DFT results

With DFT (r2SCAN), we obtain for tetragonal CuPdV₃ (I4mm) a V/N of 13 Å3/atom. With DFT (PBEsol), we obtain for LuAg2 (I4/mmm) a total magnetic moment per atom of 0.0 Bohr magnetons per atom. Calculations on SmNi2Sn2 (P21/m) with DFT (r2SCAN) yield an E_f of -0.5 eV atom⁻¹. With DFT (r2SCAN), we obtain for tetragonal Sn₃Be₈RhSi₄As₁₆ (I4̄) an E_f of -0.2 eV atom⁻¹. With r2SCAN0, we obtain for orthorhombic BaTe₂O₆ (Cmcm) a total magnetic moment per atom of 0.0 Bohr magnetons per atom. With DFT (r2SCAN), we obtain for Rb2CaH4 (I4/mmm) a total magnetic moment per atom of 0.0 Bohr magnetons per atom. Calculations on tetragonal Sn₂ZnY (P4/nmm) (face: (0 0 1)) with DFT (r2SCAN) yield a minimum surface energy among terminations of the (001) plane of 0.53 J/m^2 and a work function of the most stable (001) termination of 4.31 eV. Calculations on orthorhombic ordered Sc₀.₅Ga₀.₅N (Pmc2₁) with hybrid DFT (HSE06) yield an E_f of -1.1 eV atom⁻¹. Calculations on tetragonal MgAg₂SiS₄ (I4̄2m) with HSE06+D3 yield a total magnetic moment per atom of 0.0 Bohr magnetons per atom. With DFT (r2SCAN), we obtain for orthorhombic NiFeSi (Pnma) a maximum local magnetic moment of 2.32 μB, a magnetic polarization J of 0.00 T, an absolute value of the spin polarization at EF of 0.00 % and an energetic preference for ferromagnetism over the lowest-lying alternative ordering of -19 meV per magnetic atom. With DFT (r2SCAN), we obtain for orthorhombic PtNi₂B (Cmcm) a total magnetic moment per atom of 0.0 Bohr magnetons per atom. With r2SCAN+rVV10, we obtain for trigonal Sr₂BaBr₆ (P3̄1m) a total magnetic moment per atom of 0.0 Bohr magnetons per atom. With an estimate of Ce³⁺'s light (r2SCAN+U ΔSCF and a learned potential's force constants, scaled to measurement), we obtain for BaZn2Si2O7 (Cmcm) a predicted energy of the 5d–4f luminescence of Ce³⁺ of 3.94 eV. With r2SCAN+rVV10, we obtain for the (21-34) surface of NaSbSe2 (R-3m) a specific surface energy of 0.3 J/m^2. With r2SCAN, against HSE06's band edges, we obtain for Cuᵢ in trigonal Al₄Ga₂O₉ (P3̄c1) an EC − ED of 1.34 eV and an ionization energy of the deepest defect level, measured from the nearer band edge of 2.75 eV. Calculations on an orthorhombic InLaSrO₄(110) slab (Pmc2₁) with DFT (r2SCAN) yield an IP of 4.2 eV. With DFT (r2SCAN), we obtain for a tetragonal Pd₅Ti₃(110) slab (P4/mmm) an E_vac − EF of 4.3 eV. With DFT (r2SCAN), we obtain for Ho6Cu2Al (Immm) (remark: 4f moments left out) a total magnetic moment per atom of 0.0 Bohr magnetons per atom. With DFT (r2SCAN), we obtain for a rhombohedral GaNi₁₆Ca₂(011̄1) slab (R3m) a specific surface energy of 1.9 J/m^2. Calculations on monoclinic CdAg₂SiSeS₃ (Cm) with DFT (r2SCAN) yield a shear modulus G of 16 GPa and an E-modulus of 45 GPa. With r2SCAN+U, we obtain for NaFe(SO4)F (C2/c) an E_f of -2.0 eV atom⁻¹. With RPA, on RPBE's structures, we obtain for the (100) surface of BiPdSe (P213) (sites: 1) a CO adsorption energy E_ads calculated within the random-phase approximation (RPA) of -0.38 eV. Calculations on Cd2Sn2As3P (C2) with r2SCAN+rVV10 yield a V/N of 27 Å3/atom. Calculations on orthorhombic Hf₂ThN₄ (Cmcm) with DFT (r2SCAN) yield a theoretical density of 11.52 g/cm^3, a formation energy ΔEcp relative to the most competing phases of -40 meV per atom and a cohesive energy Ec of 7.30 eV atom⁻¹. Calculations on a tetragonal Ag₂PdLa(001) slab (I4/mmm) with DFT (r2SCAN) yield a specific surface energy of 0.7 J/m^2. Calculations on LiNi2Cu3 (Pmma) with r2SCAN+rVV10 yield a bulk modulus K of 132 GPa. Calculations on V_As[0] in orpiment (arsenic trisulfide) (P2₁/c) (As-rich regime) with r2SCAN+rVV10 yield a defect formation enthalpy ΔHf of 1.6 eV. With r2SCAN+rVV10, we obtain for cubic RuMoV₂ (Fm3̄m) an elongation of the equilibrium morphology of 1, a flatness of the equilibrium crystal habit of 1, a fraction of the Wulff shape covered by the predominant {hkl} family of 43 %, a weighted surface energy γ̄ (Wulff shape) of 3.507 J/m^2, a nanoparticle formation energy (size 5 nm) of 0.059 eV atom⁻¹ and a particle sphericity from the Wulff construction of 0.97. With DFT (r2SCAN), we obtain for the (310) surface of W4Mo (I4/m) (remark: on (310), with the saddle 0.24 eV below the gas) a r2SCAN E_act for surface dissociation of H₂O (gas-phase initial state) of 0.00 eV. With DFT (r2SCAN), we obtain for a hexagonal MnScSi(101̄0) slab (P6̄2m) a specific surface energy of 1.8 J/m^2. With r2SCAN+rVV10, we obtain for Ho3Zr2Sb3 (P63/mcm) a shear modulus G of 54 GPa and an E-modulus of 135 GPa. Calculations on Pb4SeCl6 (Cm) with hybrid DFT (HSE06) yield a computed minimum direct energy gap of 2.88 eV.